## AuF<sub>6</sub>Sb (P-1)
HSE06 hybrid DFT results
calculated smallest valence-to-conduction band separation at the same k-point: 3.11 eV
calculated band gap in the presence of spin-orbit coupling: 2.72 eV
calculated SOC-corrected minimum direct gap: 2.87 eV